Crystal & Symmetry & Method & Result \\
\hline
In2GaAlSb4 & Pm & PBEsol & theoretical density 5.359 g/cm^3; average nearest-neighbor distance ⟨d$_{NN}$⟩ 2.693 Å; length of lattice vector a 7.335 Å; unit-cell edge length b 4.452 Å; c-axis lattice parameter 7.719 Å; conventional unit cell angle β 90.02 ° \\
InNaO (indium sodium oxide) & P4/mmm & LDA & theoretical density 5.420 g/cm^3; average nearest-neighbor distance ⟨d$_{NN}$⟩ 2.240 Å; length of lattice vector a 3.269 Å; c-axis lattice parameter 4.409 Å; ⟨d$_{NN}$⟩ (Na site, 4-fold coordination) 2.312 Å \\
La$_{2}$HfN$_{2}$Te$_{2}$ & P-6m2 & r²SCAN & theoretical density 7.533 g/cm^3; average nearest-neighbor distance ⟨d$_{NN}$⟩ 2.585 Å; length of lattice vector a 3.745 Å; c-axis lattice parameter 13.42 Å; ⟨d$_{NN}$⟩ (Te site, 4-fold coordination) 3.075 Å \\
In$_{2}$NSb & Pmn2$_{1}$ & PBE & theoretical density 6.289 g/cm^3; average nearest-neighbor distance ⟨d$_{NN}$⟩ 2.361 Å; length of lattice vector a 3.951 Å; unit-cell edge length b 8.567 Å; c-axis lattice parameter 5.701 Å; ⟨d$_{NN}$⟩ (N site, 4-fold coordination) 2.249 Å \\